Computed values

compound & space group & case & method & remark & top zone-centre optical mode [cm^-1] \\
\hline
Si4C3Ge & Pmm2 & at 6 GPa & hybrid DFT (HSE06) & doubtful: the cell isn't fully relaxed; without LO-TO splitting & 851 \\
Mo2S5SeTa & P3m1 & - & r2SCAN+D3(BJ) & without LO-TO splitting & 458 \\
PtNi3O6 & R3 & - & MACE-MPA-0 (machine-learned potential) & without LO-TO splitting & 561 \\
GePb2Si7 & Imm2 & - & DFT-PBEsol & without LO-TO splitting & 455 \\
hafnium silicide Hf2Si & I4/mcm & (001) plane strained biaxially by +2.4%, remaining dimensions unchanged & hybrid DFT (HSE06) & without LO-TO splitting & 321 \\
LaZnGa3 & I-4m2 & - & MACE-MPA-0 (machine-learned potential) & without LO-TO splitting & 225 \\
CsRbAu2Br2F4 & Cm & - & DFT (r2SCAN) & doubtful: it relaxed to a cell whose proportions differ from the given one's by over 8%; without LO-TO splitting & 583 \\
F6GeLi2 & P-31m & - & DFT-PBEsol & without LO-TO splitting & 591 \\
AgGaSe2O8 & C2/m & - & DFT-PBEsol & without LO-TO splitting & 905 \\
SnGeSe4 & C2/m & +0.75% biaxial strain in the (100) plane & optB88-vdW & without LO-TO splitting & 238 \\
cesium tungsten bromide CsWBr6 & R-3m & (0001) plane strained biaxially by +4.5%, remaining dimensions unchanged & DFT (r2SCAN) & without LO-TO splitting & 226 \\
SnZn3TeSe3 & Pm & - & hybrid DFT (HSE06) & without LO-TO splitting & 223 \\
CuFSrTe & P4/nmm & under uniaxial strain of -1.2% in the [100] direction & DFT-PBEsol & without LO-TO splitting & 275 \\
Mg3HgS4 & P-43m & +3% biaxial strain in the (110) plane, other dimensions held & PBEsol+D4 & without LO-TO splitting & 318 \\
Zr3Mo & Immm & - & EAM (force field) & without LO-TO splitting & 230 \\
Cd4SSe2Te & I-42m & - & DFT-PBEsol & without LO-TO splitting & 265 \\
BrIIn2Se2 & Cm & at the lattice parameters of In2Te2BrI & rVV10 & without LO-TO splitting & 217 \\
Hg2MgSSe2 & Cmc21 & - & DFT (r2SCAN) & without LO-TO splitting & 351 \\
VAu4 & I4/mmm & +3% biaxial strain in the (001) plane & DFT-PBEsol & without LO-TO splitting & 241 \\
cesium tin fluoride CsSn2F5 & I4/mmm & - & WC & without LO-TO splitting & 268 \\
iridium cobalt silicide IrCo3Si4 & R3 & - & PET-OMAD-S (machine-learned potential) & without LO-TO splitting & 432 \\
magnesium cadmium telluride MgCd3Te4 & P3m1 & +2% strain along the [1-100] axis, no transverse cell relaxation & MACE-MPA-0 (machine-learned potential) & without LO-TO splitting & 233 \\
lead mercury sulfide PbHgS2 & Pmc21 & - & PET-OMat-S (machine-learned potential) & without LO-TO splitting & 275 \\
intermetallic Ti3Ir2PtAl3 & P-62m & - & DFT-PBEsol & without LO-TO splitting & 385 \\